Simulation summary

Compound, System, Theory, Remark, C_Q(¹⁷O) [MHz], EFG tensor asymmetry
"a-InGaZnO4 (low density, 5.53 g/cc)", "O atom (bonded to 1 Ga and 2 Zn at 1.80 to 1.95 Å), defect-free, quenched sample 5", r2SCAN meta-GGA, such values missed their lab check; a learned potential made the glass, 5.10, 0.38